DFT results

Compound  Case  Theory  Remark  Result
Rh(CH$_{2}$CHCH$_{2}$)(CO)* dissociation into Rh(CO)* and CH$_{2}$CHCH$_{2}$* on Rh(100)  -  harmonic transition-state theory on r2SCAN+rVV10//rev-vdW-DF2  the same calculation in rev-vdW-DF2 missed its lab check on barriers  log10 of the forward rate constant in s⁻¹ (200 °C) 10.5; log10 of the forward rate constant in s⁻¹ (300 °C) 10.9; log10 of the forward rate constant in s⁻¹ (400 °C) 11.2; log10 of the backward rate constant in s⁻¹ (300 °C, per site at unit coverages) 10.9
*Al(CH$_{3}$)$_{2}$Cl → *Al(CH$_{3}$)Cl + *CH$_{3}$ on NiAl(110) (Al/Ni-terminated, Ni precoverage 22.4 nm⁻²)  supercell area of 0.94 nm²  harmonic transition-state theory on r2SCAN+rVV10//rev-vdW-DF2  the same calculation in rev-vdW-DF2 missed its lab check on clean surfaces' barriers; the surface itself rearranges; may include the slab's own magnetism; the program warned about an electronic state; the layer rearranges into a higher form than its reference, and a lower one may exist; may be too fast, as any rise to the separated fragments isn't counted  log10 of the forward rate constant in s⁻¹ (200 °C) 11.6; log10 of the forward rate constant in s⁻¹ (300 °C) 11.8; log10 of the forward rate constant in s⁻¹ (400 °C) 11.9
reaction Hf(CH3)(NH3)Cp2* → Hf(CH3)(NH2)Cp2* + H* on Hf/N-terminated HfN(100)  -  harmonic transition-state theory on rev-vdW-DF2  this method missed its lab check on barriers  log10 of the forward rate constant in s⁻¹ (200 °C) 8.7; log10 of the forward rate constant in s⁻¹ (300 °C) 9.5; log10 of the forward rate constant in s⁻¹ (400 °C) 10.1; log10 of the backward rate constant in s⁻¹ (300 °C, per site at unit coverages) -9.7
dissociation of adsorbed CHCCHCC into adsorbed CCCHCC and H on the Al/Ru-terminated RuAl(110) surface  -  harmonic transition-state theory on RPBE//rev-vdW-DF2  -  log10 of the forward rate constant in s⁻¹ (200 °C) 3.9; log10 of the forward rate constant in s⁻¹ (300 °C) 5.6; log10 of the forward rate constant in s⁻¹ (400 °C) 6.8; log10 of the backward rate constant in s⁻¹ (300 °C, per site at unit coverages) 7.6